DFT results

Crystal	Symmetry	Method	CBM effective mass [m_0]
triclinic C7H9ClN4O2	#2	r²SCAN+rVV10	8.40
TlCu2MoCl8	P-1	r²SCAN+U+rVV10	13.00